non-crystalline HfO₂ carrying 6.7 fluorine atoms per nm² of surface, Al atom (bonded to 2 C and Cl, and to O of the surface) of intact adsorbed AlMe2Cl, coverage 0.84 per nm² by HSE06 ΔSCF on r2SCAN+rVV10 geometries (remark: not checked against measurements; one small patch, and a learned potential made the glass; the surface is metastable, as it has a lower form) → ΔBE(Al 2p3/2) vs. Al bonded to 2 C and Cl in AlMe2Cl(g) -1.62 eV
the reaction Cu(dmap)2* → Cu(CH3N(CH3)CH2C(CH3)O)(dmap)* + H* on Al/Cu-terminated η2-CuAl(001) (axes b < c < a), dmap: 1-dimethylamino-2-propoxide by r2SCAN+rVV10//rev-vdW-DF2 (remark: the same calculation in rev-vdW-DF2 missed its lab check; it probably has a faster way to split) → ETS − EIS, with the adsorbed reactant as initial state 2.11 eV, transition-state energy referenced to the vapour-phase reactant -3.12 eV
amorphous Ga2O3, O atom (bonded to 3 Ga at 1.87 to 1.97 Å), defect-free, quenched sample 5 by HSE06 on r2SCAN geometries (remark: such values missed their lab check; a learned potential made the glass) → NQCC C_Q for ¹⁷O 5.26 MHz
SrO-terminated tetragonal SrTiO₃(001), hydroxylated with 3.3 two-Sr-bridging OH and 3.3 lattice OH per nm², with ZrCl₄ adsorbed, coverage 0.83 per nm², intact by rev-vdW-DF2//r2SCAN+rVV10 (remark: not checked against measurements; the real surface's reconstruction is left out; the surface is metastable, as it has a lower form; a bond of the surface opens) → adsorbate binding energy Eb (more negative = stronger binding) -3.56 eV
amorphous In-Zn mixed oxide with a molar In-to-Zn ratio of 1:2, O atom (bonded to 1 In and 3 Zn; 3.75 Å from the defect) at interstitial H (charge -1; as a hydroxyl; nearest metals Zn at 2.5 Å, In at 2.8 Å, Zn at 2.9 Å, Zn at 3.1 Å and In at 3.1 Å) by HSE06 on r2SCAN geometries (remark: such values missed their lab check; a learned potential made the glass; it may ionize in a larger cell; metals trap two of the electrons, and in HSE06 such forms are almost never as stable as charge +1) → NQCC C_Q for ¹⁷O 2.03 MHz
magnesium oxide (MgO) (Fm3̄m, No. 225), (Sc(Mg)–B(Mg)) defect complex, in its lowest form at each charge by DFT (r2SCAN) (remark: not checked against measurements) → lowest principal value of the force dipole tensor at defect charge q = +2, Fermi level at the top of the valence band (positive when it dilates the crystal) 6.5 eV, P2 (principal elastic dipole components ordered P1 ≤ P2 ≤ P3, positive = expansive), q = +2, EF = E_VBM 6.5 eV, highest elastic dipole principal value for the defect with charge +2, Fermi level at the top of the valence band (expansion positive) 12.5 eV
the gas-phase oxidative addition RhCl3 + HBr → RhHBrCl3 by ωB97M-V//ωB97X-D3(BJ) (remark: this method missed its lab check on transition metals' reaction enthalpies; a ground state's spin is unsure; a species has a lower, rearranged form) → molar reaction enthalpy ΔrH at T = 298 K 40.8 kJ/mol, reaction Gibbs energy ΔrG at 100 °C and 1 bar 88.5 kJ/mol, reaction Gibbs energy ΔrG at 200 °C and 1 bar 101.1 kJ/mol, reaction Gibbs energy ΔrG at 300 °C and 1 bar 113.6 kJ/mol, reaction Gibbs energy ΔrG at 400 °C and 1 bar 126.0 kJ/mol
(0001) facet of LaF₃, ligand transfer F* + B(OCH3)3 → OCH3* + BF(OCH3)2, which hands OCH3 to a top La atom (originally bonded to 9 F), 1.33 nm² cell by rev-vdW-DF2//r2SCAN+rVV10 (remark: not checked against measurements; other bonds change too) → reaction energy at infinite separation of both reactants and products 0.39 eV, energy of the desorbed gaseous product relative to its adsorbed state 0.96 eV
c-boron nitride, point defect V(B), net spin 2 μB at charge +1 and 3 μB at charge 0, in a metastable form at charge +1 by hybrid DFT (HSE06) (remark: may be a broken-symmetry spin state) → ΔQ in the one-dimensional configuration coordinate diagram (+1/0) 0.45 amu^½ Å, maximum atomic displacement between charge states +1 and 0 0.05 Å
diamond cubic Si (Fd-3m), Au on Si's site next to In on Si's site, charge +1, spin 1/2, about Cs symmetry, nucleus: Si with 4 Si at 2.33 to 2.36 Å, 6.19 Å from the atom with the most spin, mean of 2 alike by hybrid DFT (HSE06) (remark: the isotropic part lacks core polarization) → smallest-magnitude principal value of the ²⁹Si hyperfine tensor -1.79 MHz, intermediate-magnitude principal value of the ²⁹Si hyperfine tensor -2.46 MHz, ²⁹Si A-tensor eigenvalue of greatest magnitude -13.8 MHz
bond cleavage in cyclo[C(CO)CCHCHCH]* yielding cyclo[CCCHCHCH]* and CO* on the Pt(111) slab by rev-vdW-DF2 (remark: this method missed its lab check) → ETS − EIS, with the adsorbed reactant as initial state 0.97 eV
short-circuited TiN(111)/HfO₂(001)/TiN(111) capacitor with a polar Pca2_1 film and Ti-terminated electrodes, 8 cation planes thick, rock-salt TiN strained to fit the film, abrupt single-domain model, polarization counted from cubic fluorite, polarized from bottom to top, with one O moved from the film's outermost layer into the electrode at the top interface, one per 79 Å², neutral cell by PBEsol on r2SCAN+rVV10 geometries (remark: the same calculation in r2SCAN+rVV10 missed its lab check; an electrode reconstructed; the defect may be spread over several sites) → energy with that O displaced into the electrode, relative to leaving it in place -0.03 eV
interstitial O in amorphous In-Ga oxide (In:Ga = 2:1), charge -1, with O bonded to In at 2.14 Å, In at 2.15 Å, In at 2.25 Å by DFT (r2SCAN) (remark: a learned potential made the glass) → net Bader charge of that oxygen atom -1.01 e
zinc-blende Si₀.₅Ge₀.₅, (Sb(Si)–P(Ge)) defect complex, an ordered alloy, charge +1, spin 1/2, about C3v symmetry, nucleus: P with 3 Si at 2.29 Å and 1 Sb at 2.76 Å, part of the defect and with the most spin by r2SCAN on HSE06 geometries → Voronoi atomic spin population ρ 0.249 electrons
OH-terminated α-Al₂O₃(0001) with 15.3 bridging OH nm⁻², band of the symmetric Mo-F stretch of F bonded to Mo (one mode per cell) at the reacting site after the step O-H* + O-MoF5* → (O)2MoF4* + HF (earlier: MoF6 binds at O-H and loses F as HF), 1.4 nm² cell by DFT-PBEsol (remark: such values missed their lab check in r2SCAN+rVV10; the product may have lower forms; less sure, as it couples to atoms that were held) → ω_harm 605 1/cm
loss of one H atom from adsorbed N₂H₄ to the Ru(0001) surface, leaving NH₂NH* and H*, at a chlorine precoverage of 5.9 atoms per nm², 1.02 nm² cell by r2SCAN+rVV10//rev-vdW-DF2 (remark: not checked against measurements) → reaction energy at infinite separation of the adsorbed species 0.00 eV